At the rev-vdW-DF2 level, the reaction Mo((CH3)3CN)2(HN(CH3)2)(N(CH3)2)(NH)* → Mo((CH3)3CN)2(N(CH3)2)(NH)* + HN(CH3)2* on Mo/N-terminated β-Mo2N(001) shows a Mo-N distance in the transition state (breaking bond) of 2.91 Å, a magnitude of the transition state's imaginary frequency (rigid slab) of 66 cm-1, a net Bader charge on the adsorbate in the transition state of -1.58 e and a zero-point correction to the forward barrier of -0.03 eV. According to rev-vdW-DF2, loss of the N(CH₃)₂ ligand from Mo(N(CH₃)₂)* to the Mo(111) surface, leaving Mo* has a Mo-N distance in the transition state (breaking bond) of 2.68 Å, a magnitude of the transition state's imaginary frequency (rigid slab) of 217 cm-1, a net Bader charge on the adsorbate in the transition state of -0.61 e and a zero-point correction to the forward barrier of -0.06 eV.